- tetragonal tungsten bronze Ba$_{3}$ZrTa$_{4}$O$_{15}$: DFT-r2SCAN Bader partial charge averaged over Ba sites 1.63 e, Bader partial charge averaged over Zr sites 2.70 e, Bader partial charge averaged over Ta sites 3.04 e, Bader partial charge averaged over O sites -1.32 e
- ZnNiPt$_{2}$O$_{6}$ in Cmmm, orthorhombic: r2SCAN+U Bader partial charge averaged over Zn sites 1.38 e, Bader partial charge averaged over Ni sites 1.09 e, Bader partial charge averaged over Pt sites 1.63 e, Bader partial charge averaged over O sites -0.95 e
- C$_{4}$H$_{5}$F$_{2}$NO$_{2}$ in P2$_{1}$/c, monoclinic: r2SCAN+rVV10 Bader partial charge averaged over C sites 1.04 e, Bader partial charge averaged over H sites 0.18 e, Bader partial charge averaged over O sites -1.21 e, Bader partial charge averaged over N sites -1.31 e, Bader partial charge averaged over F sites -0.67 e
- Ca$_{3}$InN in Pm-3m, cubic: DFT-r2SCAN Bader partial charge averaged over Ca sites 1.35 e, Bader partial charge averaged over In sites -1.99 e, Bader partial charge averaged over N sites -2.06 e
- NaHg$_{2}$IO$_{6}$ in R-3, rhombohedral: DFT-r2SCAN Bader partial charge averaged over Na sites 0.89 e, Bader partial charge averaged over Hg sites 1.13 e, Bader partial charge averaged over I sites 3.60 e, Bader partial charge averaged over O sites -1.12 e
- Pd13In3 in Amm2: DFT-r2SCAN Bader partial charge averaged over Pd sites -0.19 e, Bader partial charge averaged over In sites 0.84 e
- Sc2Cu4Be3 in Fmmm: DFT-r2SCAN Bader partial charge averaged over Sc sites 1.53 e, Bader partial charge averaged over Cu sites -1.22 e, Bader partial charge averaged over Be sites 0.60 e
- CaPd4ZnGa2 in R-3m: DFT-r2SCAN Bader partial charge averaged over Ca sites 1.42 e, Bader partial charge averaged over Pd sites -0.68 e, Bader partial charge averaged over Zn sites 0.52 e, Bader partial charge averaged over Ga sites 0.39 e
- SrZnPH in P4/nmm, tetragonal: DFT-r2SCAN Bader partial charge averaged over Sr sites 1.49 e, Bader partial charge averaged over Zn sites 0.59 e, Bader partial charge averaged over P sites -1.33 e, Bader partial charge averaged over H sites -0.74 e
- K4La3ScS8 in R-3m: r2SCAN+rVV10 Bader partial charge averaged over K sites 0.81 e, Bader partial charge averaged over La sites 1.91 e, Bader partial charge averaged over Sc sites 1.92 e, Bader partial charge averaged over S sites -1.36 e
- Nb2NiB3 in Fmmm: DFT-r2SCAN Bader partial charge averaged over Nb sites 1.52 e, Bader partial charge averaged over Ni sites -0.86 e, Bader partial charge averaged over B sites -0.72 e
- Fe2RuZnN in P4/mmm: DFT-r2SCAN Bader partial charge averaged over Fe sites 0.63 e, Bader partial charge averaged over Ru sites -0.01 e, Bader partial charge averaged over Zn sites 0.16 e, Bader partial charge averaged over N sites -1.41 e
- La$_{2}$PtIn$_{3}$ in P6$_{3}$/mmc, hexagonal: DFT-r2SCAN Bader partial charge averaged over La sites 1.19 e, Bader partial charge averaged over Pt sites -1.41 e, Bader partial charge averaged over In sites -0.32 e
- Cu2AlSeS2 in Cc: DFT-r2SCAN Bader partial charge averaged over Cu sites 0.59 e, Bader partial charge averaged over Al sites 2.27 e, Bader partial charge averaged over Se sites -1.25 e, Bader partial charge averaged over S sites -1.10 e
- Ba$_{8}$In$_{8}$O$_{19}$ in Cm, monoclinic: DFT-r2SCAN Bader partial charge averaged over Ba sites 1.55 e, Bader partial charge averaged over In sites 1.69 e, Bader partial charge averaged over O sites -1.36 e
- Na$_{3}$Cr$_{3}$TaSe$_{8}$ in R-3m, rhombohedral: DFT-r2SCAN Bader partial charge averaged over Na sites 0.86 e, Bader partial charge averaged over Cr sites 1.27 e, Bader partial charge averaged over Ta sites 1.90 e, Bader partial charge averaged over Se sites -1.03 e
- Ta$_{5}$Ru$_{6}$Cu in Immm, orthorhombic: DFT-r2SCAN Bader partial charge averaged over Ta sites 1.28 e, Bader partial charge averaged over Ru sites -1.07 e, Bader partial charge averaged over Cu sites -0.03 e
- Ag$_{5}$Au$_{6}$Sb in Immm, orthorhombic: DFT-r2SCAN Bader partial charge averaged over Ag sites 0.22 e, Bader partial charge averaged over Au sites -0.26 e, Bader partial charge averaged over Sb sites 0.46 e
- LaPt2In2 in I4/mmm: DFT-r2SCAN Bader partial charge averaged over La sites 1.72 e, Bader partial charge averaged over Pt sites -1.33 e, Bader partial charge averaged over In sites 0.47 e
- Ta4Pt3S16 in C2/m: r2SCAN+rVV10 Bader partial charge averaged over Pt sites 0.40 e, Bader partial charge averaged over Ta sites 2.13 e, Bader partial charge averaged over S sites -0.61 e
- WMnPd$_{6}$ in P4/mmm, tetragonal: DFT-r2SCAN Bader partial charge averaged over W sites 1.16 e, Bader partial charge averaged over Mn sites 0.93 e, Bader partial charge averaged over Pd sites -0.35 e
- ZnN$_{4}$H$_{8}$Te in P2$_{1}$, monoclinic: r2SCAN+rVV10 Bader partial charge averaged over Zn sites 0.83 e, Bader partial charge averaged over N sites -0.80 e, Bader partial charge averaged over H sites 0.40 e, Bader partial charge averaged over Te sites -0.87 e
- C$_{11}$H$_{14}$BrKN$_{4}$O$_{2}$Pt in C2/m, monoclinic: r2SCAN+rVV10 Bader partial charge averaged over Br sites -0.80 e
- Fr3UCl6 in P21/c, no. 14: r2SCAN+U Bader partial charge averaged over Fr sites 0.89 e, Bader partial charge averaged over U sites 2.13 e, Bader partial charge averaged over Cl sites -0.80 e